Q: What does r²SCAN give for CdSr2GeN (#11) (remark: without LO-TO splitting)?
A: The ω_max(Γ) is 482 cm^-1.

Task: estimate the PBEsol result for MoNb11 (#65) (remark: without LO-TO splitting).
Answer: ω_max(Γ) 229 cm^-1

Q: What does MACE-MPA-0 (machine-learned potential) give for Ce2FeRuSi2 (P-4m2) (remark: without LO-TO splitting)?
A: The ω_max(Γ) is 352 cm^-1.

Task: estimate the PET-OMat-S (machine-learned potential) result for Ga4CuIr3La2 (#115) (remark: without LO-TO splitting).
Answer: ω_max(Γ) 217 cm^-1

Task: estimate the PBEsol result for CaP2O4 (#139) (remark: without LO-TO splitting).
Answer: ω_max(Γ) 1001 cm^-1

Q: What does PET-MAD-S 1.6+D3(BJ) (machine-learned potential) give for Sc2H2IBr3 (P3m1) (remark: without LO-TO splitting)?
A: The ω_max(Γ) is 998 cm^-1.

Q: What does PET-OMat-S (machine-learned potential) give for MoPdO4 (#13) (remark: without LO-TO splitting)?
A: The ω_max(Γ) is 690 cm^-1.

Q: What does PBEsol give for Ga2AlHf (#123) (remark: without LO-TO splitting)?
A: The ω_max(Γ) is 281 cm^-1.

Task: estimate the LDA result for Au3Ir (#221) (remark: without LO-TO splitting).
Answer: ω_max(Γ) 191 cm^-1

Task: estimate the PET-OMat-S (machine-learned potential) result for Al3Hf5 (#140) (remark: without LO-TO splitting).
Answer: ω_max(Γ) 371 cm^-1

Q: What does PET-MAD-S 1.6 (machine-learned potential) give for ZnPdSrAs2 (#119) (remark: without LO-TO splitting)?
A: The ω_max(Γ) is 181 cm^-1.

Q: What does PET-OMat-S (machine-learned potential) give for GaMg2N (#166) (remark: without LO-TO splitting)?
A: The ω_max(Γ) is 507 cm^-1.